* non-crystalline Al₂O₃ confined between the (001) faces of two TiN electrodes, N atom (bonded to 1 H at 1.04 Å and 3 Ti at 2.14 to 2.16 Å; bonded to the added H; 4.2 Å into the electrode from the electrode's other outer plane) at interstitial H (3.6 Å into the electrode from the electrode's outer plane) in a stack: PBEsol ΔSCF on r2SCAN geometries (remark: atoms' shifts narrowly missed their lab check; one small model of the interface; the stack has a lower, rebuilt form) N 1s core-level shift relative to the same atom in the defect-free structure 0.73 eV, initial-state contribution to the N 1s core-level shift relative to the same atom without the defect 0.44 eV, final-state component of the N 1s CLS vs. the same atom in the defect-free cell 0.29 eV
* A-type lanthana, substitutional manganese impurity at the lanthanum site (MnLa), charge +1, spin 3/2, about Cs symmetry, nucleus: O with 1 Mn at 1.79 Å and 3 La at 2.55 to 2.70 Å, 1.79 Å from the atom with the most spin, mean of 2 alike: HSE (remark: this charge is never the stable one) N_p↑ − N_p↓ in the atom's PAW sphere 0.024 electrons
* OH-terminated m-ZrO₂(001) (7.5 bridging OH nm⁻²), surface O atom (bonded to 2 Zr; accepting an H bond from N; 0.8 Å below the adsorbate-free surface's top heavy atom) beside reacted Hf(NMe2)4 (turned into C8H26HfN4 (with H2 from the slab, on O)), coverage 0.93 per nm²: PBEsol ΔSCF on r2SCAN+rVV10 geometries (remark: its lab check passed, but had no case like this; other products may be lower) O 1s BE (vs. E_vac of the adsorbate-free surface, one-point calibration to experiment) 534.35 eV, O 1s binding energy shift relative to the substrate peak -0.78 eV
* amorphous gallium zinc oxide with an atomic Ga:Zn ratio of 1:5, O atom (of a hydroxyl; neighbours Ga at 1.90 Å (which has 4 O), Zn at 2.19 Å (4 O), Zn at 2.41 Å (4 O); H at 0.991 Å; 0.99 Å from the defect) at interstitial H (charge +1; as a hydroxyl; nearest metals Zn at 2.4 Å, Ga at 2.5 Å, Zn at 2.6 Å, Zn at 2.6 Å and Zn at 2.8 Å): HSE06 ΔSCF on r2SCAN geometries (remark: a learned potential made the glass; includes a lasting rearrangement of the glass; without the cell's charged background, about 0.2 eV higher per unit of positive charge) O 1s core-level shift (CLS) from the mean O binding energy in the pristine film 1.86 eV
* near-interface Si dangling bond (3 × N back bonds) with NH₂ added, Si₃N₄ on polar GaN faces, 1.0 Å into the amorphous Si3N4 from interface 2, the N face, (000-1), of GaN against Si3N4: HSE (remark: one site in one model) total spin magnetization in charge state 0 0.00 μB
* HI on the Al/Ni-terminated (110) surface of NiAl at an initial I coverage of 7.5 atoms nm⁻², 0.94 nm² cell: RPBE//rev-vdW-DF2 (remark: the same calculation in rev-vdW-DF2 missed its lab check on clean surfaces) surface binding energy of the adsorbate, E_b (negative if bound) 0.02 eV
* a-InGaZnO (In:Ga:Zn = 4:1:1), In atom (bonded to 6 O; 3.99 Å from the defect) at an O vacancy holding one H (charge -1; as H on metal; the missing O was bonded to 1 In and 2 Ga; nearest metals Ga at 1.6 Å, In at 1.7 Å, Ga at 2.1 Å, In at 3.5 Å and In at 3.6 Å): r²SCAN (remark: not checked against measurements; a learned potential made the glass; it may ionize in a larger cell; metals trap two of the electrons, and in HSE06 such forms are almost never as stable as charge +1; without the cell's charged background, about 0.2 eV higher per unit of positive charge; with the core hole its sign may differ) In 1s binding energy shift without final-state effects, relative to the In average in the defect-free film 0.02 eV, In 1s binding energy shift without final-state effects, relative to the same atom in the absence of the defect 0.09 eV
* In₂O₃ with an amorphous structure, O atom (neighbours In at 2.06 Å (which has 4 O), In at 2.10 Å (5 O), In at 2.21 Å (6 O); 2.65 Å from the defect) at an O vacancy (charge +2; the missing O was bonded to 3 In; nearest metals In at 2.1 Å, In at 2.2 Å, In at 2.5 Å, In at 3.4 Å and In at 3.8 Å): HSE06 ΔSCF on r2SCAN geometries (remark: not checked against measurements; a learned potential made the glass; without the cell's charged background, about 0.2 eV higher per unit of positive charge) O 1s core-level shift (CLS) from the mean O binding energy in the pristine film 0.30 eV
* (101) face of α-cristobalite (SiO₂) bearing 4.9 single silanols (≡Si–OH) per square nanometre, reaction Al-O-H* + SiMe3(NMe2) → Al-O-SiMe3* + HNMe2 (next cycle's ligand exchange; following O-H* + AlMe3 → O-AlMe2* + CH4 and then O-AlMe2* + H2O → O-AlMe(OH)* + CH4 and then O-AlMe(OH)* + H2O → O-Al(OH)2* + CH4; the grafted Al is bonded to one O and one OH of the surface), 1.63 nm² cell: r2SCAN+rVV10 (remark: not checked against measurements; the starting surface has a lower form) final-state energy with the by-product desorbed, referenced to the isolated reactants -0.87 eV, energy of the separated products relative to the separated reactants for the best site identified -0.99 eV, reaction energy from isolated reactants to adsorbed products (before desorption) -1.10 eV, gaseous product desorption energy 0.23 eV
* monoclinic hafnia, fluorine–lutetium defect pair (FO–LuHf), in its lowest form at each charge: HSE (remark: the supercell may bias an open shell's anisotropy; not checked against measurements) lowest principal value of the elastic dipole tensor for q = -1, E_F = E_VBM (positive = expansive) 5.6 eV, elastic dipole P_mid (intermediate eigenvalue, positive for outward expansion of the crystal), charge -1, E_F = VBM 6.9 eV, largest eigenvalue of the defect force-dipole tensor at charge -1, with the Fermi level at the valence band edge (positive when the defect expands the lattice) 12.6 eV
* bixbyite yttria, silicon–vacancy defect pair (SiY–VO), charge -1, on the Y site with 6 O at 2.25 to 2.33 Å, atom: O with 1 Si at 1.73 Å and 3 Y at 2.38 to 2.42 Å, 1.7 Å from the defect: HSE06 ΔSCF on r2SCAN geometries (remark: such values missed their lab check) binding-energy shift of the O 1s photoemission peak from its position in the defect-free material 0.57 eV
* alpha-aluminum oxide, substitutional silver impurity at the aluminum site (AgAl), charge +1, spin 1/2, about C1 symmetry, nucleus: O with 3 Al at 1.87 to 1.99 Å and 1 Ag at 1.97 Å, 1.97 Å from the atom with the most spin, mean of 2 alike: HSE ¹⁷O Fermi contact term -15.2 MHz, ¹⁷O dipolar hyperfine coupling T (A∥ = a_iso + 2T) -8.63 MHz, quadrupolar coupling constant χ of oxygen-17 -6.99 MHz, nuclear quadrupole coupling asymmetry η 0.45, spin density integrated over the atom's Voronoi cell 0.044 electrons, s-projected spin magnetization within the atom's PAW sphere 0.002 electrons